{"formula": "adsorbate-free Ru (0001) facet", "case": "N atom (bonded to 3 C, and to Ru of the surface; one of 2 alike) of intact adsorbed 1,3-dimethylimidazol-2-ylidene, areal coverage of 0.99 per square nanometer", "xc": "PBEsol ΔSCF on r²SCAN+rVV10 geometries", "remark": "not checked against measurements", "core-level N 1s binding-energy shift (relative to N bonded to 3 C in gaseous IMe, after adding the adsorbate-free surface's work function) [eV]": -0.43}
{"formula": "diffusion of the O vacancy along the (101) twin boundary in monoclinic ZrO2", "case": "net charge +2 e", "xc": "DFT-HSE06", "remark": "not checked against measurements; no finite-size charge correction", "activation energy for migration along [010] [eV]": 1.38, "activation energy for migration along [-101] [eV]": 0.78, "migration barrier along the easiest direction, referenced to bulk [eV]": 0.03}
{"formula": "the gas-phase dissociative electron attachment e⁻ + ZrF3Cl → ZrF3 + Cl⁻", "xc": "B2GP-PLYP-D3(BJ)//ωB97X-D3(BJ)", "remark": "not checked against measurements", "0 K thermochemical limit for the reaction [eV]": 1.59}
{"formula": "m-HfO2", "case": "interstitial B atom, charge +2, spin 1/2, about C1 symmetry, nucleus: O with 4 Hf at 2.08 to 2.27 Å, 2.43 Å from the atom with the most spin", "xc": "r²SCAN on HSE06 geometries", "remark": "this charge is never the stable one; in a test radical the isotropic part was over 25% off the all-electron value", "a_iso(¹⁷O) [MHz]": -38.9, "b(¹⁷O) in A∥ = a + 2b [MHz]": -7.55}
{"formula": "a free-standing (001) film of 12 cation layers cut from rutile (P42/mnm) TiO2", "case": "bare", "xc": "r²SCAN+rVV10", "remark": "not checked against measurements", "average metal–oxygen bond distance for surface O bonded to 2 cations [Å]": 1.86, "avg. Bader charge of surface O (CN = 2) [e]": -1.13}
{"formula": "OH-terminated amorphous SiO2 (4.1 OH nm⁻²)", "case": "N atom (in C3H9HfNO; bonded to 2 C and Hf) of the adsorbed product of the step (O)2Hf(NEtMe)2* + H2O → (O)2Hf(NEtMe)(OH)* + HNEtMe (earlier: Hf(NEtMe)4 binds at O-H and loses NEtMe as HNEtMe, then the grafted group loses NEtMe as HNEtMe to another O-H), areal coverage of 0.69 per square nanometer", "xc": "r²SCAN on r²SCAN+rVV10 geometries", "remark": "one small patch, and a learned potential made the glass; the surface is metastable, as it has a lower form; the product may have lower forms", "ground-state QTAIM charge of N [e]": -1.30, "QTAIM charge of N in the presence of the core hole, including the hole's charge [e]": -1.19, "change in adsorbate Bader electron population from the ground state to the core-hole state (overestimates electron transfer)": 0.15}
{"formula": "the gas-phase reaction Ti(iBu)(NMe2)3 → Ti(NMe2)3 + iBu", "xc": "a collision-limit estimate on ωB97M(2)//PBE0-D3(BJ)", "remark": "not checked against measurements", "upper bound on log10(k∞/s⁻¹) at 200 °C": -9.4, "upper bound on log10(k∞/s⁻¹) at 300 °C": -4.2, "upper bound on log10(k∞/s⁻¹) at 400 °C": -0.5}
{"formula": "amorphous multicomponent oxide with In, Ga and Zn cations in a mole ratio of 1:2:1", "case": "O atom (bonded to 2 In and 1 Ga; 2.40 Å from the defect) at an O vacancy holding one H (charge -1; as H on metal; the missing O was bonded to 1 In, 2 Ga and 1 Zn; nearest metals Ga at 1.8 Å, In at 2.0 Å, In at 2.2 Å, Zn at 2.5 Å and In at 3.2 Å)", "xc": "HSE06 on r²SCAN geometries", "remark": "such values missed their lab check; a learned potential made the glass; the structure isn't a minimum in HSE06; metals trap two of the electrons, and in HSE06 such forms are almost never as stable as charge +1", "C_Q (e²qQ/h) of ¹⁷O [MHz]": 3.94}
{"formula": "cubic Li3Tl", "sg": "Fm-3m", "case": "after r2SCAN structural relaxation", "xc": "DFT-r2SCAN", "ballistic-limit conductance per cross-sectional area, current crossing the (001) plane [×10¹⁵ S/m²]": 0.725, "ballistic-limit conductance per cross-sectional area, current crossing the (110) plane [×10¹⁵ S/m²]": 0.718, "ballistic-limit conductance per cross-sectional area, current crossing the (111) plane [×10¹⁵ S/m²]": 0.735}
{"formula": "Si-substituted Pca2₁ ZrO2, 6.25% of cation sites", "case": "(001) thin film under -2% biaxial strain, one quasirandom Zr30Si2O64 supercell", "xc": "DFT-r2SCAN", "remark": "not checked against measurements", "a [Å]": 5.222, "unit-cell dimension along the b axis [Å]": 4.958, "c lattice parameter [Å]": 5.137}
{"formula": "bare (110) face of tungsten", "case": "HfCl4 adsorbed on a full inhibitor layer of 2,2,6,6-tetramethyl-3,5-heptanedione (enol) (bound by Hthd → C11H19O2* + ½ H2; 1.3 per nm²), 1.48 nm² slab cell, gas phase at 10 Pa", "xc": "transition-state theory on optB88-vdW//r²SCAN+rVV10", "remark": "not checked against measurements; it binds more strongly between the inhibitors; rates may be too high at low temperature; with estimated vibrations", "log10 of the equilibrium site occupancy (fraction of sites) by the intact molecule at 250 °C, neglecting reactions": -7.0}
{"formula": "the gas-phase reaction Al(CH3CH(CH2)CH3)2(Me-amd) → Al(CH3CH(CH2)CH3)(Me-amd) + CH3CH(CH2)CH3", "case": "Me-amd: N,N'-dimethylacetamidinate", "xc": "ωB97M-V//PBE0-D3(BJ)", "remark": "not checked against measurements", "298 K enthalpy of reaction [kJ/mol]": 355.2}